DFT results

bixbyite In2O3 (Ia-3), vacancy of O, charge +1, spin 1/2, about C1 symmetry, nucleus: In with 5 O at 2.10 to 2.18 Å, 4.12 Å from the atom with the most spin by DD-PBE0 on HSE06 geometries (remark: probably depends on the cell's size) → quadrupolar coupling constant C<sub>Q</sub> of ¹¹⁵In 310 MHz, Voronoi spin population of the atom 0.066 electrons
InGaZnO4 (P2/m), vacancy of Ga, Ga and Zn ordered in rows, charge 0, spin 1/2, about C1 symmetry, nucleus: In with 6 O at 2.13 to 2.22 Å, 4.74 Å from the atom with the most spin by hybrid DFT (HSE06) (remark: the state is in doubt; the sign means little, as η is near 1) → quadrupolar coupling constant C<sub>Q</sub> of ¹¹⁵In 149 MHz, asymmetry parameter η 0.99